Formula; Symmetry; System; Method; Density of states within about 0.2 eV of the Fermi level [states/eV per atom]
SrPd2Ge2 (100); I4/mmm; 6.5 Å film; r²SCAN; 0.497